Simulation summary

## K2MoS2 (R-3)
r2SCAN results
ρ: 3.16 g/cc
cohesive energy: 3.50 eV atom⁻¹

## Rb2Te2 (P-62m), gap: HSE06, wavelength: 500, thickness: 500
r2SCAN+rVV10 with independent particles and HSE06's gap results
ε∞ (IPA): 4.32